| formula | symmetry | system | method | remark | result |
|---|---|---|---|---|---|
| InGaZnO$_{4}$ | P2/m, monoclinic | P dopant on an O site, ordered-cation model, O site with local environment Ga×2, Zn×2, mean 2.03 Å, N↑ − N↓ equivalent to 1 μB at q = +2 and 0 μB at q = +1 | DD-r²SCAN | one charge is never the lowest (negative U); such barriers missed their lab check, and real ones can be far lower | classical thermal barrier for electron capture from the 1D configuration-coordinate model, starting charge state +2 0.29 eV; non-radiative electron-capture barrier by Marcus theory, starting from charge state +2 0.34 eV; classical hole trapping barrier from configuration-coordinate potential energy curves, defect charge +1 before capture 0.23 eV; Marcus hole-capture barrier, q = +1 0.15 eV |
| beta-Si$_{3}$N$_{4}$ | P6$_{3}$/m, hexagonal | Ge dopant on a N site, nitrogen site having 3 silicon neighbours, mean distance 1.74 Å, excess of spin-up over spin-down worth 1 μB at charge 0 and 0 μB at charge -1, charge 0 relaxed to a metastable form | HSE06 | one charge is never the lowest (negative U); it has rearranged away from the named sites; the carrier changes its orbital on the way; one vibration describes it poorly; such barriers missed their lab check, and real ones can be far lower | classical thermal barrier for electron capture from the 1D configuration-coordinate model, starting charge state 0 1.51 eV; non-radiative electron-capture barrier by Marcus theory, starting from charge state 0 0.91 eV |
| monoclinic HfO2 | P21/c | Ta on Hf's site, net spin 1 μB at charge 0 and 2 μB at charge -1 | HSE06 | such barriers missed their lab check, and real ones can be far lower | classical thermal barrier for electron capture from the 1D configuration-coordinate model, starting charge state 0 0.02 eV; non-radiative electron-capture barrier by Marcus theory, starting from charge state 0 0.02 eV |
| hafnon (HfSiO$_{4}$) | - | interstitial H, M$_{tot}$ = 1 μ_B at q = 0, M$_{tot}$ = 0 μ_B at q = -1 | r²SCAN | one charge is never the lowest (negative U); one vibration describes it poorly; such barriers missed their lab check, and real ones can be far lower | classical thermal barrier for electron capture from the 1D configuration-coordinate model, starting charge state 0 0.11 eV; non-radiative electron-capture barrier by Marcus theory, starting from charge state 0 0.20 eV; classical hole trapping barrier from configuration-coordinate potential energy curves, defect charge -1 before capture 0.20 eV; Marcus hole-capture barrier, q = -1 0.03 eV |
| α-Al$_{2}$O$_{3}$ | R$\bar{3}$c, rhombohedral | Br dopant on an O site, M$_{tot}$ = 1 μ_B at q = 0, M$_{tot}$ = 0 μ_B at q = -1 | r²SCAN | one charge is never the lowest (negative U); such barriers missed their lab check, and real ones can be far lower | classical thermal barrier for electron capture from the 1D configuration-coordinate model, starting charge state 0 0.17 eV |
| rutile TiO$_{2}$ | - | Ag dopant on a Ti site, overall spin moment 0 μB when the defect charge is -1, 1 μB when it is -2, metastable arrangement when it is -2 | HSE06 | the spin is unsure; a lower electronic state was found; depends on the cell's size; such barriers missed their lab check, and real ones can be far lower | classical thermal barrier for electron capture from the 1D configuration-coordinate model, starting charge state -1 0.31 eV; non-radiative electron-capture barrier by Marcus theory, starting from charge state -1 0.33 eV |
| c-Si | - | Se–vacancy pair, M$_{tot}$ = 2 μ_B at q = 0, M$_{tot}$ = 1 μ_B at q = -1 | r²SCAN | the spin is unsure; one charge would lose its carrier to a band; such barriers missed their lab check, and real ones can be far lower | classical thermal barrier for electron capture from the 1D configuration-coordinate model, starting charge state 0 0.06 eV |
| wurtzite GaN | P6$_{3}$mc, hexagonal | Re dopant on a Ga site, M$_{tot}$ = 0 μ_B at q = +4, M$_{tot}$ = 1 μ_B at q = +3 | HSE06 | an unsure charge correction; from an extrapolated curve; such barriers missed their lab check, and real ones can be far lower | classical thermal barrier for electron capture from the 1D configuration-coordinate model, starting charge state +4 2.37 eV |
| 4H-SiC | P6$_{3}$mc, hexagonal | Tc dopant on a Si site, at the k site of Si, total magnetic moment 2 μ_B for q = +1 and 1 μ_B for q = 0 | HISS | from an extrapolated curve; such barriers missed their lab check, and real ones can be far lower | classical thermal barrier for electron capture from the 1D configuration-coordinate model, starting charge state +1 2.50 eV |
| baddeleyite (ZrO$_{2}$) | - | Os dopant on a Zr site, overall spin moment 0 μB when the defect charge is -2, 1 μB when it is -3, metastable arrangement when it is -2 | HISS | a lower electronic state was found; one charge is never the lowest (negative U); one vibration describes it poorly; such barriers missed their lab check, and real ones can be far lower | classical thermal barrier for electron capture from the 1D configuration-coordinate model, starting charge state -2 1.67 eV |
| quartz (SiO$_{2}$) | P3$_{2}$21, trigonal | C dopant on a Si site, M$_{tot}$ = 1 μ_B at q = -1, M$_{tot}$ = 0 μ_B at q = -2 | DD-r²SCAN | it has rearranged away from the named sites; one charge is never the lowest (negative U); the same atoms are lower as another defect; such barriers missed their lab check, and real ones can be far lower | classical thermal barrier for electron capture from the 1D configuration-coordinate model, starting charge state -1 0.10 eV; non-radiative electron-capture barrier by Marcus theory, starting from charge state -1 0.09 eV |
| hexagonal La2O3 | P-3m1 | Mn on La's site, net spin 2 μB at charge +2 and 3 μB at charge +1 | r²SCAN | one charge is never the lowest (negative U); from an extrapolated curve; such barriers missed their lab check, and real ones can be far lower | classical thermal barrier for electron capture from the 1D configuration-coordinate model, starting charge state +2 0.50 eV |
| diamond-cubic Ge | - | Mn at a substitutional site, M$_{tot}$ = 3 μ_B at q = 0, M$_{tot}$ = 4 μ_B at q = -1 | HSE06 | may be a broken-symmetry spin state; from an extrapolated curve; such barriers missed their lab check, and real ones can be far lower | classical thermal barrier for electron capture from the 1D configuration-coordinate model, starting charge state 0 1.28 eV; classical hole trapping barrier from configuration-coordinate potential energy curves, defect charge -1 before capture 0.24 eV |
| c-In$_{2}$O$_{3}$ | - | Ni dopant on an In site, In site surrounded by 6 O atoms averaging 2.18 Å away, m$_{tot}$(q = 0) = 1 μB, m$_{tot}$(q = -1) = 2 μB | r²SCAN | the host also self-traps holes; from an extrapolated curve; such barriers missed their lab check, and real ones can be far lower | classical hole trapping barrier from configuration-coordinate potential energy curves, defect charge -1 before capture 0.10 eV |
| β-Ga$_{2}$O$_{3}$ | C2/m, monoclinic | As dopant on an O site, oxygen site having 3 gallium neighbours, mean distance 1.87 Å, excess of spin-up over spin-down worth 0 μB at charge +1 and 1 μB at charge 0, charge 0 relaxed to a metastable form | HSE06 | one charge is never the lowest (negative U); from an extrapolated curve; such barriers missed their lab check, and real ones can be far lower | classical thermal barrier for electron capture from the 1D configuration-coordinate model, starting charge state +1 0.24 eV; non-radiative electron-capture barrier by Marcus theory, starting from charge state +1 0.20 eV |